crystal & space group & method & result \\
\hline
Ga$_2$SeS$_2$ & Cc, No. 9 & r²SCAN shifted to the HSE06 gap & n(589 nm) at 9° from the a axis 2.57; refractive index n$_b$ at 589 nm 2.62; refractive index at 589 nm nearly normal to the ab plane 2.65 \\
HfH$_2$Po & R3m, No. 160 & r²SCAN shifted to the HSE06 gap & n$_o$(589 nm) 2.89; n$_c$(589 nm) 4.05 \\
PdSe2 & P21/c & r²SCAN+rVV10 shifted to the HSE06 gap & n(589 nm) at 4° from the a axis 3.82; refractive index at 589 nm nearly normal to the ab plane 5.00; refractive index n$_b$ at 589 nm 5.18 \\
C$_{14}$H$_{10}$Br$_2$HgN$_4$S$_2$ & C2/c, No. 15 & r²SCAN+rVV10 shifted to the HSE06 gap & n (E ∥ a, λ = 589 nm) 1.84; refractive index n$_b$ at 589 nm 1.99; n(589 nm, E ⊥ ab) 2.01 \\